First-principles data

With r2SCAN meta-GGA, we obtain for Sc<sub>8</sub>Co<sub>2</sub>Ru (space group No. 12) (remark: metallic, and in good metals electrons carry most of the heat) a B/G of 3.16, a longitudinal wave speed c<sub>L</sub> of 5.20 km s⁻¹, a speed of sound (transverse waves) of 2.45 km s⁻¹, an average speed of sound of 2.76 km s⁻¹, a characteristic Debye temperature Θ of 306 K and a minimum phonon thermal conductivity of 0.78 W/(m K). Calculations on Sr2PuS4 (space group Pbam) with r²SCAN+rVV10 yield a density of states effective mass for electrons of 2.7 m_0, an effective density of states in the conduction band at room temperature of 1.1e+20 cm^-3, an energy of the next same-spin conduction band above the lowest conduction band of 0.00 eV, a ΔE from CBM to opposite-spin CBM of 1.34 eV, a hole effective mass m<sub>h</sub>* of 2.7 m_0 and a hole density-of-states effective mass of 1.7 m_0. With r2SCAN meta-GGA, we obtain for BaCu<sub>4</sub>Si<sub>2</sub> (space group No. 65) an E<sub>f</sub> of -0.18 eV per atom. With r2SCAN meta-GGA, we obtain for Sc<sub>2</sub>PtIn (space group No. 123) a Sc-3d N(E<sub>F</sub>) per eV per Sc atom of 0.89, a Pt-5d N(E<sub>F</sub>) per eV per Pt atom of 0.31, an In-5s N(E<sub>F</sub>) per eV per In atom of 0.039 and an In-5p N(E<sub>F</sub>) per eV per In atom of 0.37. Calculations on Ba2PtSn3 (space group Fmmm) with r2SCAN meta-GGA yield an average Bader charge of Ba of 1.31 e, an average Bader charge of Pt of -1.29 e and an average Bader charge of Sn of -0.45 e. Calculations on KTlAg<sub>2</sub>Cl<sub>6</sub> (space group No. 146) with r²SCAN+rVV10 yield an in-plane (ab) electron effective mass of 0.66 m_0 and an electron effective mass along the c axis of 0.99 m_0. With r²SCAN+rVV10, we obtain for NaGe<sub>3</sub>As<sub>3</sub> (space group No. 26) a volume of 24.2 A^3/atom. Calculations on N<sub>2</sub>H<sub>4</sub>·H<sub>2</sub>O (space group No. 152) with r²SCAN+rVV10 yield a 2p-projected electron count per O site in the occupied bands of 5.1, a normalized first moment of the occupied O 2p projected density of states about the VBM of -3.36 eV, a 2p-projected electron count per N site in the occupied bands of 3.8, a normalized first moment of the occupied N 2p projected density of states about the VBM of -4.27 eV, a 1s-projected electron count per H site in the occupied bands of 0.4 and a normalized first moment of the occupied H 1s projected density of states about the VBM of -6.17 eV. Calculations on Ca2Pt2In3Sn (space group Cm) with r2SCAN meta-GGA (remark: metallic, and in good metals electrons carry most of the heat) yield a B/G of 2.02, a longitudinal wave speed c<sub>L</sub> of 3.87 km s⁻¹, a speed of sound (transverse waves) of 2.11 km s⁻¹, an average speed of sound of 2.36 km s⁻¹, a characteristic Debye temperature Θ of 248 K and a minimum phonon thermal conductivity of 0.56 W/(m K). With r2SCAN meta-GGA, we obtain for RhCu<sub>2</sub>Zn (space group No. 119) a 4d-projected electron count per Rh site in the occupied bands of 8.8, a normalized first moment of the occupied Rh 4d projected density of states about E<sub>F</sub> of -2.16 eV, a 3d-projected electron count per Cu site in the occupied bands of 9.8, a normalized first moment of the occupied Cu 3d projected density of states about E<sub>F</sub> of -2.81 eV, a 3d-projected electron count per Zn site in the occupied bands of 10 and a normalized first moment of the occupied Zn 3d projected density of states about E<sub>F</sub> of -7.22 eV. With r2SCAN meta-GGA, we obtain for Sc<sub>6</sub>Pd<sub>2</sub>S (space group No. 14) a 3d-projected electron count per Sc site in the occupied bands of 1.8, a normalized first moment of the occupied Sc 3d projected density of states about E<sub>F</sub> of -1.53 eV, a 4d-projected electron count per Pd site in the occupied bands of 9.2, a normalized first moment of the occupied Pd 4d projected density of states about E<sub>F</sub> of -3.68 eV, a 3p-projected electron count per S site in the occupied bands of 4.7 and a normalized first moment of the occupied S 3p projected density of states about E<sub>F</sub> of -5.38 eV. With r2SCAN meta-GGA, we obtain for Hf4S (space group P2/c) a stiffness matrix element C<sub>46</sub> of 26.2 GPa. With r²SCAN+U+rVV10, we obtain for Ta<sub>2</sub>VF<sub>12</sub> (space group No. 2) a CBM effective mass of 17.00 m_0. Calculations on Mg2Sb (space group I4/mmm) with r2SCAN meta-GGA yield a g(E<sub>F</sub>) of 0.20 per eV per atom. Calculations on PbCdF<sub>4</sub> (space group No. 123) with r2SCAN meta-GGA yield a 2p-projected electron count per F site in the occupied bands of 5.7 and a normalized first moment of the occupied F 2p projected density of states about the VBM of -2.87 eV. With r2SCAN meta-GGA, we obtain for Sc<sub>2</sub>Mg<sub>2</sub>Au<sub>3</sub> (space group No. 166) (remark: metallic, and in good metals electrons carry most of the heat) a B/G of 2.54, a longitudinal wave speed c<sub>L</sub> of 3.74 km s⁻¹, a speed of sound (transverse waves) of 1.90 km s⁻¹, an average speed of sound of 2.13 km s⁻¹, a characteristic Debye temperature Θ of 232 K and a minimum phonon thermal conductivity of 0.56 W/(m K). Calculations on lutetium orthoniobate (space group No. 12) with r²SCAN with spin–orbit coupling yield a valence-band spin-splitting energy of 0.00 meV, a spin-splitting coefficient α<sub>VB</sub> of 0.00 eV Å, a conduction-band spin splitting of 0.00 meV and a k-linear conduction-band spin-splitting coefficient of 0.00 eV Å. With r2SCAN meta-GGA, we obtain for Mg<sub>2</sub>Pt<sub>3</sub>Zn (space group No. 65) a reflectance at a wavelength of 450 nm of 54 %, a reflectance at a wavelength of 550 nm of 59 %, a reflectance at a wavelength of 633 nm of 62 % and a reflectance at a wavelength of 650 nm of 63 %. Calculations on TiNi<sub>4</sub>Rh (space group No. 216) with r2SCAN meta-GGA yield a σ<sub>abs</sub>/V for a small spherical nanoparticle in water at λ = 400–700 nm of 9.4 μm²/μm³ and a σ<sub>abs</sub>/V for a small spherical nanoparticle in water at λ = 700–1350 nm of 3.2 μm²/μm³. With r²SCAN+U, we obtain for AgMgMnCl<sub>6</sub> (space group No. 163) a Cl quadrupolar coupling magnitude of 23.3 MHz and a maximum chlorine nuclear quadrupole resonance (NQR) frequency of 13.4 MHz. With r²SCAN shifted to the HSE06 gap, we obtain for 6H-Ba<sub>3</sub>YRu<sub>2</sub>O<sub>9</sub> a calculated absorption edge offset above E<sub>g</sub> of 0.10 eV, a direct optical absorption onset E<sub>onset</sub> at 10 μm⁻¹ of 1.89 eV, an absorption coefficient at 589 nm from direct transitions of 3.3 per μm and an ideal solar cell efficiency for a 0.5 μm thick absorber with direct absorption only of 25.7 %. With r2SCAN meta-GGA, we obtain for La2Rh3PtAs4 (space group P-4m2) a density ρ of 9.52 g cm⁻³. With r²SCAN+U, we obtain for LiCa<sub>3</sub>FeO<sub>6</sub> (space group No. 167) a net spin moment of 0.00 μB/atom. With r²SCAN with spin–orbit coupling, we obtain for Ca<sub>2</sub>PbSi<sub>3</sub>O<sub>9</sub> (space group No. 2) a valence-band spin-splitting energy of 0.00 meV, a spin-splitting coefficient α<sub>VB</sub> of 0.00 eV Å, a conduction-band spin splitting of 0.00 meV and a k-linear conduction-band spin-splitting coefficient of 0.00 eV Å. Calculations on Cu<sub>3</sub>AsO<sub>4</sub> (space group No. 121) with r2SCAN meta-GGA yield a 2p-projected electron count per O site in the occupied bands of 5.0 and a normalized first moment of the occupied O 2p projected density of states about E<sub>F</sub> of -6.18 eV. Calculations on BaSr2PbF8 (space group I4/mmm) with r²SCAN shifted to the HSE06 gap yield a RI at 589 nm (polarization ⊥ c) of 1.58 and a refractive index at 589 nm for light polarized along c of 1.59. With r2SCAN meta-GGA, we obtain for SrNiPdGa (space group No. 160) a 4p-projected electron count per Ga site in the occupied bands of 2.6 and a normalized first moment of the occupied Ga 4p projected density of states about E<sub>F</sub> of -2.76 eV. With r²SCAN+rVV10 shifted to the HSE06 gap, we obtain for CaZnAsCl (space group No. 166) a long-wavelength limit of the optical refractive index n<sub>∞</sub> of 2.55, an ε<sub>inf</sub> of 6.52, a refractive index n (λ = 589 nm) of 2.81, a birefringence in the long-wavelength limit of 0.141, a refractive-index anisotropy at 589 nm of 0.264 and a direct optical absorption onset E<sub>onset</sub> at 1 μm⁻¹ of 2.52 eV. Calculations on CsKSnO<sub>3</sub> (space group No. 15) with r²SCAN shifted to the HSE06 gap yield a refractive index at 589 nm for light polarized along a of 1.76, a refractive index n<sub>b</sub> at 589 nm of 1.80 and a n(589 nm, E ⊥ ab) of 1.81. With r2SCAN meta-GGA, we obtain for Al2Cu9Nd (space group I41/amd) a σ<sub>abs</sub>/V for a small spherical nanoparticle in water at λ = 400–700 nm of 24 μm²/μm³ and a σ<sub>abs</sub>/V for a small spherical nanoparticle in water at λ = 700–1350 nm of 2.5 μm²/μm³. Calculations on HfIr<sub>4</sub>Zn<sub>2</sub>Sn (space group No. 123) with r2SCAN meta-GGA yield a σ<sub>abs</sub>/V for a small spherical nanoparticle in water at λ = 400–700 nm of 12 μm²/μm³ and a σ<sub>abs</sub>/V for a small spherical nanoparticle in water at λ = 700–1350 nm of 5.1 μm²/μm³. With r2SCAN meta-GGA, we obtain for HfZrAs2S2 (space group Imm2) a 5d-projected electron count per Hf site in the occupied bands of 2.8, a 4d-projected electron count per Zr site in the occupied bands of 2.8, a 4s-projected electron count per As site in the occupied bands of 1.6, a normalized first moment of the occupied As 4s projected density of states about E<sub>F</sub> of -10.90 eV, a 4p-projected electron count per As site in the occupied bands of 3.6 and a normalized first moment of the occupied As 4p projected density of states about E<sub>F</sub> of -3.04 eV.